| formula | symmetry | case | method | remark | result |
|---|---|---|---|---|---|
| clean Ru(0001) surface versus an a-HfO<sub>2</sub> surface with 6.7 OH groups per nm² | - | initial uptake of tetrakis(dimethylamido)hafnium after the inhibitor butylphosphonic acid (100 Pa; a full layer wherever it stays), gas-phase precursor at a pressure of 10 Pa | transition-state theory on r2SCAN+rVV10 (no better than guessing on published processes) | this method missed its lab check on sticking probabilities; first steps on ideal surfaces, not a film's selectivity; one patch of a glass that a learned potential made; this approach missed its lab check on selectivity; uptake on HfO2 is rough; uptake on Ru(0001) may be too low | log10 uptake rate on Ru(0001) minus log10 uptake rate on HfO<sub>2</sub> at 150 °C -60.6; log10 uptake rate on Ru(0001) minus log10 uptake rate on HfO<sub>2</sub> at 250 °C -48.8 |
| the aqueous cleavage of the Si-H bond of Si(GeH3)F2-H (a cluster model of SiGe) by HF2⁻ | - | 3 further explicit waters, etchant at 1 mol/L, associative path | r2SCAN-D4/SMD//B3LYP-D4 | this method missed its lab check; the change with temperature is unreliable | log10 of the Eyring rate constant per bond (s⁻¹) at 80 °C and 1 M etchant 7.8 |
| HNEt2 adsorbed on TiN(111), with a full layer of NH in the places of the next N | - | intact molecule, surface coverage 1.08 nm^-2 | rev-vdW-DF2 | not checked against measurements; an idealized termination | E<sub>ad</sub> (negative values indicate attraction to the surface) -0.45 eV |
| Ta<sub>4</sub>N<sub>3</sub> | #139 | Cu<sub>i</sub> diffusion, ordered alloy | optB86b-vdW on r2SCAN geometries | not checked against measurements; a lower path may be missing | migration barrier within the (001) plane 4.26 eV; upper limit on the migration energy for diffusion in all three dimensions 4.61 eV; highest saddle-point energy along the Cu diffusion path relative to bulk Cu 7.44 eV |
| α-PbO<sub>2</sub>-type (TiO<sub>2</sub>)_16 cell with Al occupying 1 and Ta occupying 1 of the Ti positions | - | most favorable arrangement found, P1 symmetry, no external stress | r2SCAN+rVV10 | not checked against measurements; the α-PbO2-type cell's phonons weren't tested | average bond length at the Al sites 1.916 angstrom; CN_eff(Al) 5.9; average bond length at the Ti sites 1.940 angstrom; CN_eff(Ti) 5.5; average bond length at the Ta sites 1.968 angstrom; CN_eff(Ta) 5.7 |
| alpha-Al<sub>2</sub>O<sub>3</sub> | - | H interstitial paired with a F atom occupying an O lattice site, charge 0, C1 symmetry, local vibrational mode: the highest of 3 | HSE06 at r2SCAN's lattice | - | harmonic vibrational frequency (80-site supercell, single k-point) 1783 cm⁻¹ |
| amorphous HfO<sub>2</sub> surface bearing 6.7 OH groups per nm² | - | reaction Hf(NMe2)4 → HfC8H24N4(H)* (in which the surface's O-H bond parts, with what it took from the surface in brackets; Hf(NMe2)4 = tetrakis(dimethylamido)hafnium) at a full inhibitor layer of acetylacetone (enol) (bound by Hacac + OH* → C5H7O2* + H2O; 3.3 per nm²), 10 Pa gas pressure, 1.19 nm² cell | transition-state theory on HSE06-D3(BJ)//r2SCAN+rVV10 | not checked against measurements; one patch of a glass that a learned potential made; with estimated vibrations | Arrhenius activation energy of the reaction from the adsorbed state at 250 °C 1.07 eV; log10 of the forward rate constant from the adsorbed state (s⁻¹) at 250 °C -1.6; log10(k_−1/s⁻¹) for the reverse step at 250 °C 8.4; log10 of the forward turnover frequency in s⁻¹ at 250 °C, neglecting the reverse reaction -9.9 |
| gaseous HfF2Cl | - | name: chlorodifluorohafnium | B2GP-PLYP-D3(BJ)//ωB97X-D3(BJ) | not checked against measurements | ionisation energy (vertical) 8.25 eV; AIE 7.96 eV; vertical electron affinity 1.26 eV; adiabatic electron affinity EA_ad 1.28 eV; VDE of the anion 1.38 eV |